According to r2SCAN+rVV10, C8H2O4F4·2H2O (space group P2_1/c) has a C 2p electron count per atom (filled states) of 2.2, a C 2p-band center vs. VBM (occupied states) of -5.65 eV, a H 1s electron count per atom (filled states) of 0.4, a H 1s-band center vs. VBM (occupied states) of -7.50 eV, an O 2p electron count per atom (filled states) of 4.8 and an O 2p-band center vs. VBM (occupied states) of -3.83 eV.
According to r²SCAN, 3R-CuAlO2 has a Cu 3d electron count per atom (filled states) of 9.6, a Cu 3d-band center vs. VBM (occupied states) of -1.71 eV, an Al 3p electron count per atom (filled states) of 0.7, an Al 3p-band center vs. VBM (occupied states) of -5.98 eV, an O 2p electron count per atom (filled states) of 5.2 and an O 2p-band center vs. VBM (occupied states) of -5.15 eV.